Simulation summary

CoNi$_{2}$ (space group Immm, No. 71), (001) face, 7.3 Å film; DFT-r2SCAN (remark: doubtful: it includes the strain energy of another functional's geometry); γ$_{surf}$: 2.5 J m-2
Al$_{2}$Pt$_{3}$Sc (space group P6$_{3}$/mmc, No. 194), (10-10) face, 7.4 Å film; HSE12s; calculated bandgap: 0.0 eV
AgAlSeTe (space group I2$_{1}$2$_{1}$2$_{1}$, No. 24); DFT-r2SCAN; average volume per atom: 28 Å³/atom
As$_{3}$Mg$_{4}$ (space group I-43d, No. 220), neutral vacant arsenic site, 56-atom cell; MS0; average DOS within approximately ±0.4 eV of the Fermi level: 0.367 states/eV per atom
AlGaLaPd (space group R3m, No. 160), (11-20) face, 4.2 Å film; MGGAC; average DOS within approximately ±0.2 eV of the Fermi level: 1.138 states/eV per atom
RhSc$_{3}$ (space group Pnma, No. 62), (110) face, 7.8 Å film; WC; average DOS within approximately ±0.2 eV of the Fermi level: 1.468 states/eV per atom
NbPt3, (100) film, about 9 Å thick; HSE03; average DOS within approximately ±0.2 eV of the Fermi level: 0.509 states/eV per atom
V3S4 (space group P63/m), C substituting for S (4-fold site), 1 in 16; DFT-HSE06; substitutional energy: 3.4 eV
full-Heusler Co$_{2}$GeMn, silver atom occupying a germanium lattice site, 1 in 8; PBEsol+DMFT; maximum PM-phase persistent d-shell moment: 3.456 Bohr magnetons; instantaneous d-shell moment (maximum over sites): 3.627 Bohr magnetons
BaIrO$_{3}$ (space group C2/c, No. 15), lanthanum atom occupying a barium lattice site (10-fold site), 1 in 6; DFT-HSE06 (remark: doubtful: it includes the strain energy of another functional's geometry); substitutional energy: -2.4 eV
Ca2ScAg4Ge3 (space group P-4m2); HISS; average DOS within approximately ±0.4 eV of the Fermi level: 0.324 states/eV per atom
FePtSb$_{2}$Ti$_{2}$ (space group I-42d, No. 122), (110) face, 6.4 Å film; DFT-HSE06; ⟨d$_{NN}$⟩: 2.416 Å; z$_{max}$ − z$_{min}$ of the slab's atomic positions: 4.878 Å; shortest interatomic distance: 2.146 Å